Computed values

Mo(110) with 3.6 Br per nm² on its terrace, etch step *MoBr2 + *Br → MoBr3(g) (the Mo is an adatom, and takes Br from the terrace), 1.12 nm² cell | RPBE//r2SCAN+rVV10 (remark: not checked against measurements; a higher saddle may lie on the way; a lower path may exist; other bonds change too; the open-shell product is less sure) | overall barrier height with desorption, max(E$_{j}$ − E$_{i}$) for state j after state i: 4.30 eV